Q: What does GGA-PBEsol give for Nb4MoSi3C8 in P3m1 (-0.8% biaxial strain in the (0001) plane)?
A: The computed band gap is 0.00 eV.

Task: estimate the r2SCAN meta-GGA result for cubic CsTlNaYCl₆ in F4̄3m, #216.
Answer: computed band gap 4.82 eV

Q: What does optB88-vdW give for tetragonal Y-Ru-In compound Y₃Ru₂In in P4/mmm, #123?
A: The computed band gap is 0.00 eV.

Q: What does r²SCAN0 give for monoclinic ScSb₃S₃Te₃ in Pm, #6?
A: The computed band gap is 1.34 eV.